Within r2SCAN+rVV10, CePa3Se8 in R-3m, no. 166 is found to have an occupation n_5d per Ce atom of 1.7, an occupation n_4f per Ce atom of 1.3, an occupied Ce 4f band center relative to the Fermi level of -0.39 eV, an occupation n_6d per Pa atom of 2.4, an occupation n_5f per Pa atom of 1.8 and an occupied Pa 5f band center relative to the Fermi level of -1.61 eV.
Within r²SCAN, La2Pt3AuZn4 in P-4m2, no. 115 is found to have an interband ε_2 at 0.5 eV of 82, an interband ε_2 at 0.75 eV of 55, an interband ε_2 at 1 eV of 35, an interband ε_2 at 1.25 eV of 21, an interband ε_2 at 1.5 eV of 19 and an interband ε_2 at 2 eV of 11.